Calculated properties

1. rhombohedral SnCs4Te3S (#160): r2SCAN (remark: doubtful: it includes the strain energy of another functional's geometry) ΔE_mix vs. P-43m Cs4SnS4 and P-43m Cs4SnTe4 15.01 meV per atom
2. rhombohedral SnCs4TeS3 (#160): HSE06 (remark: doubtful: it includes the strain energy of another functional's geometry) ΔE_mix vs. P-43m Cs4SnS4 and P-43m Cs4SnTe4 19.34 meV per atom